DFT results

Calculations on HfTa3Ga4Sb4 (space group I4mm) with vdW-DF-cx yield a density of states within about 0.4 eV of the Fermi level of 0.530 states/eV per atom.
Calculations on SiSn (space group Imm2) (at 1 GPa) with PET-OMat-S (machine-learned potential) yield a volume of 29 Å³ per atom.
With LDA, we obtain for Pb2SnBr6 (space group R-3m) (at 2 GPa) (remark: without LO-TO splitting) a top optical phonon of 173 cm⁻¹.
Calculations on Nb3VSn2 (space group Amm2) with LAK (remark: doubtful: it includes the strain energy of another functional's geometry) yield an energy of formation of -0.1 eV per atom.
With PET-OMat-S (machine-learned potential), we obtain for Al₂BP₂As (space group I-4m2) (remark: without LO-TO splitting) a top optical phonon of 629 cm⁻¹.
With r2SCAN-L, we obtain for BaNiAs (space group P-6m2) a density of states within about 0.2 eV of the Fermi level of 0.995 states/eV per atom and a mean Fermi velocity of 2.796 10⁵ m/s.
With r²SCAN, we obtain for Sc3GaN (space group Pm-3m) an energy of formation of -1.3 eV per atom.
Calculations on IrRh₂Pt (space group I4/mmm) with PBEsol yield a resistivity times mean free path, ρλ (mean over directions) of 4.481 10⁻¹⁶ Ω m², a resistivity times mean free path, ρλ (in the basal plane) of 4.091 10⁻¹⁶ Ω m², a resistivity times mean free path, ρλ (along c) of 5.538 10⁻¹⁶ Ω m², a Poisson's ratio (Hill average) of 0.267, a longitudinal speed of sound in a polycrystal of 5.606 km/s and a transverse speed of sound in a polycrystal of 3.160 km/s.